Calculations on As substituting for In in zinc-blende InP [F-43m] (q = +1, S = 1/2, n$_{def}$ = 1 × 10²⁰ cm⁻³, no scattering by free electrons or holes) with HSE06 (partly with r2SCAN force constants) + T-matrix and Boltzmann transport (remark: the same calculation in r2SCAN missed its lab check on dopants that give free carriers; the defect's scattering is probably a little low; leaves out scattering by the defect's spin or reorientation; from a small supercell, whose images affect the defect strongly) yield a lattice thermal conductivity (T = 300 K, boundary mean free path Λ$_b$ = 20 nm) of 3.62 W m⁻¹ K⁻¹, a lattice thermal conductivity (T = 300 K, boundary mean free path Λ$_b$ = 100 nm) of 7.10 W m⁻¹ K⁻¹ and a lattice thermal conductivity (T = 300 K, boundary mean free path Λ$_b$ = 1000 nm) of 11.8 W m⁻¹ K⁻¹.
With PBEsol (partly with r2SCAN force constants) + T-matrix and Boltzmann transport, we obtain for an O interstitial in wurtzite InN [P6$_3$mc] (q = +1, spin 1/2, defects at 1×10²⁶ m⁻³, phonon-electron scattering omitted, mean over crystal directions) (remark: the same calculation in r2SCAN missed its lab check on dopants that give free carriers; the defect's scattering is probably a little low; leaves out scattering by the defect's spin or reorientation; from a small supercell, whose images affect the defect strongly; the host's gap nearly or wholly closes in this functional; rough, as an atom is too loosely held to be harmonic) a lattice thermal conductivity at 300 K with defect scattering from force-constant changes only (defect mass neglected) of 51.3 W m⁻¹ K⁻¹.
Calculations on Se substituting for O in c-In$_2$O$_3$ (defect charge +4, off-center Se resembling an interstitial next to a vacancy, scattering by free carriers excluded, 1e20 defects per cm³) with PBEsol (partly with r2SCAN force constants) + T-matrix and Boltzmann transport (remark: the same calculation in r2SCAN missed its lab check on dopants that give free carriers) yield a κ$_{lat}$ at 300 K with the defects modeled as pure mass disorder of 12.4 W m⁻¹ K⁻¹.
Calculations on As substituting for N in β-Si$_3$N$_4$ (Wyckoff 6h (N), charge -2, As off-centre, without free-carrier scattering, 1e20 cm⁻³ defects, averaged over crystal directions) with PBEsol (partly with r2SCAN force constants) + T-matrix and Boltzmann transport (remark: the same calculation in r2SCAN missed its lab check on dopants that give free carriers; may not be converged in the phonon mesh; this method makes the pure crystal's conductivity far too high) yield a κ$_{lat}$ at 300 K with the defects modeled as pure mass disorder of 84.0 W m⁻¹ K⁻¹.
With PBEsol (partly with r2SCAN force constants) + T-matrix and Boltzmann transport, we obtain for Au on Ga's site in beta-Ga2O3 [C2/m] (octahedral Ga site, neutral, averaged over directions) (remark: the same calculation in r2SCAN missed its lab check) a 300 K lattice thermal conductivity at a defect density of 1E17 cm-3 of 17.0 W m⁻¹ K⁻¹, a κ$_L$ at 300 K with 1 × 10¹⁸ defects/cm³ of 16.9 W m⁻¹ K⁻¹, a phononic thermal conductivity at 300 K with 1 × 10¹⁹ defects per cubic centimetre of 16.4 W m⁻¹ K⁻¹, a phonon thermal conductivity at 300 K and a defect density of 1 × 10²⁰ cm⁻³ of 13.5 W m⁻¹ K⁻¹ and a phonon heat conductivity for 1 × 10²¹ defects per cubic centimeter at 300 K of 7.16 W m⁻¹ K⁻¹.
Calculations on Co substituting for In in ZnInGaO$_4$ [R3m] (ordered model, q = +1, 1 unpaired electron(s), no phonon–free-carrier scattering, 1×10²⁰ cm⁻³ defects, direction-averaged) with HSE06 (partly with r2SCAN force constants) + T-matrix and Boltzmann transport (remark: the same calculation in r2SCAN missed its lab check on dopants that give free carriers; leaves out scattering by the defect's spin or reorientation; the change in the bonds probably reaches beyond the atoms calculated; the real, disordered material conducts heat much less well) yield a κ$_{lat}$ at 300 K with the defects modeled as pure mass disorder of 23.7 W m⁻¹ K⁻¹.
With HSE06 (partly with r2SCAN force constants) + T-matrix and Boltzmann transport, we obtain for Ga substituting for C in 3C-SiC [F-43m] (charge state +1, 2 unpaired electrons, free-carrier scattering neglected, defect concentration 1 × 10²⁰ cm⁻³) (remark: the same calculation in r2SCAN missed its lab check on dopants that give free carriers; the defect's scattering is probably a little low; leaves out scattering by the defect's spin or reorientation; may not be converged in the phonon mesh; rough, as its electronic state depends on the k-points) a phonon thermal conductivity at 300 K with defect-induced force-constant changes but no mass difference of 201 W m⁻¹ K⁻¹.
With HSE06 (partly with r2SCAN force constants) + T-matrix and Boltzmann transport, we obtain for P substituting for Be in wurtzite BeO (charge state +1, free-carrier scattering neglected, defect concentration 1 × 10²⁰ cm⁻³, directionally averaged) (remark: the same calculation in r2SCAN missed its lab check on dopants that give free carriers; the defect's scattering is probably a little low; from a small supercell, whose images affect the defect strongly) a lattice thermal conductivity (T = 300 K, boundary mean free path Λ$_b$ = 20 nm) of 39.8 W m⁻¹ K⁻¹, a lattice thermal conductivity (T = 300 K, boundary mean free path Λ$_b$ = 100 nm) of 74.8 W m⁻¹ K⁻¹ and a lattice thermal conductivity (T = 300 K, boundary mean free path Λ$_b$ = 1000 nm) of 102 W m⁻¹ K⁻¹.
With r2SCAN + T-matrix and Boltzmann transport, we obtain for Zr substituting for Al in α-Al$_2$O$_3$ (uncharged, 1 unpaired spin per defect, 1×10^20 defects per cm³, mean over directions) (remark: this method missed its lab check; leaves out scattering by the defect's spin or reorientation) a κ$_{lat}$ at 300 K with the defects modeled as pure mass disorder of 32.1 W m⁻¹ K⁻¹ and a phonon thermal conductivity at 300 K with defect-induced force-constant changes but no mass difference of 30.3 W m⁻¹ K⁻¹.
Calculations on a Ba substitutional in C [Fd-3m] (1×10²⁰ cm⁻³ of defects in the -2 charge state, neglecting phonon-carrier scattering) with HSE06 (partly with r2SCAN force constants) + T-matrix and Boltzmann transport (remark: the same calculation in r2SCAN missed its lab check on dopants that give free carriers; from a small supercell, whose images affect the defect strongly) yield a κ$_{lat}$ at 300 K with the defects modeled as pure mass disorder of 549 W m⁻¹ K⁻¹ and a phonon thermal conductivity at 300 K with defect-induced force-constant changes but no mass difference of 654 W m⁻¹ K⁻¹.
Calculations on Bi on Ga's site in wurtzite GaN [P63mc] (charge +2, no free-carrier scattering, 1e20 defects/cm³) with r2SCAN + T-matrix and Boltzmann transport (remark: this method missed its lab check on dopants that give free carriers; the defect's scattering is probably a little low) yield a phonon thermal conductivity normal to the c-axis at 300 K of 90.8 W m⁻¹ K⁻¹ and a phonon thermal conductivity parallel to the c-axis at T = 300 K of 88.2 W m⁻¹ K⁻¹.
Calculations on a Zn interstitial in MgO [Fm-3m] (defect conc. 1E20/cm³, charge 0) with PBEsol (partly with r2SCAN force constants) + T-matrix and Boltzmann transport (remark: the same calculation in r2SCAN missed its lab check) yield a lattice thermal conductivity at 300 K with defect scattering from force-constant changes only (defect mass neglected) of 30.9 W m⁻¹ K⁻¹.
With PBEsol (partly with r2SCAN force constants) + T-matrix and Boltzmann transport, we obtain for Er on Hf's site in monoclinic HfO2 [P21/c] (charge -1, no free-carrier scattering, 1e20 defects/cm³, averaged over directions) (remark: the same calculation in r2SCAN missed its lab check on dopants that give free carriers; the defect's scattering is probably a little low; the host's anharmonic force constants fit less well than usual) a phonon thermal conductivity at 300 K with defect-induced force-constant changes but no mass difference of 12.7 W m⁻¹ K⁻¹.
Calculations on Al substituting for Zn in zinc-blende ZnSe (q = +1, without phonon-carrier scattering) with PBEsol (partly with r2SCAN force constants) + T-matrix and Boltzmann transport (remark: the same calculation in r2SCAN missed its lab check on dopants that give free carriers; the defect's scattering is probably a little low) yield a 300 K lattice thermal conductivity at a defect density of 1E17 cm-3 of 18.2 W m⁻¹ K⁻¹, a κ$_L$ at 300 K with 1 × 10¹⁸ defects/cm³ of 18.1 W m⁻¹ K⁻¹, a phononic thermal conductivity at 300 K with 1 × 10¹⁹ defects per cubic centimetre of 17.9 W m⁻¹ K⁻¹, a phonon thermal conductivity at 300 K and a defect density of 1 × 10²⁰ cm⁻³ of 16.4 W m⁻¹ K⁻¹ and a phonon heat conductivity for 1 × 10²¹ defects per cubic centimeter at 300 K of 11.3 W m⁻¹ K⁻¹.
With PBEsol (partly with r2SCAN force constants) + T-matrix and Boltzmann transport, we obtain for a P interstitial in c-BAs (1×10²⁰ cm⁻³ of defects in the +1 charge state, neglecting phonon-carrier scattering) (remark: the same calculation in r2SCAN missed its lab check on dopants that give free carriers; from a small supercell, whose images affect the defect strongly) a lattice thermal conductivity at 300 K with defect scattering from force-constant changes only (defect mass neglected) of 81.4 W m⁻¹ K⁻¹.
Calculations on a Nb substitutional in diamond-cubic Ge [Fd-3m] (net charge +1, off-centre Nb in the optimised geometry, akin to an interstitial with an adjacent vacancy, scattering by mobile carriers omitted) with HSE06 (partly with r2SCAN force constants) + T-matrix and Boltzmann transport (remark: the same calculation in r2SCAN missed its lab check on dopants that give free carriers; rough, as it's largely extrapolated to long waves; rough, as its electronic state depends on the k-points; the force constants are rough) yield a phonon heat conductivity for 1 × 10²¹ defects per cubic centimeter at 300 K of 12.9 W m⁻¹ K⁻¹.